compound; space group; case; theory; remark; result
YIn3AlN5; No. 44; -; mTASK; -; directional harmonic mean hole mass ⟨1/mh*⟩⁻¹ 0.630 m_e
Ti6W5Al; No. 71; -; SevenNet-l3i5 (machine-learned potential); -; volume per atom 16.0 Å3/atom
C3H12GaN; No. 160; pressure: 4 GPa; HSE06+D3; -; "calculated Eg^dir 6.953 eV; directional harmonic mean hole mass ⟨1/mh*⟩⁻¹ 1.391 m_e"
Hf4CuAu3Ge8; No. 121; -; BEEF-vdW; -; DOS within ~0.4 eV of EF 0.390 states/eV per atom
Ti5C4N; No. 71; (010) in-plane biaxial strain of +2.25%; MACE-MPA-0 (machine-learned potential); -; volume per atom 10.4 Å3/atom
In5Ga3Se7S; P3m1; at 1.5 GPa; HSE06+D3; -; volume per atom 26.2 Å3/atom
PtRh4; I4/m; -; optB88-vdW; doubtful: it includes the strain energy of another functional's geometry; E_form -0.01 eV atom⁻¹
FeCo3Pd; No. 1; ordered variant in Cm; MACE-MPA-0 (machine-learned potential); -; volume per atom 12.2 Å3/atom